Calculated properties

## TaPd3 on 3C-SiC(001)
r2SCAN meta-GGA results
interface energy per unit area: 1.34 J/m²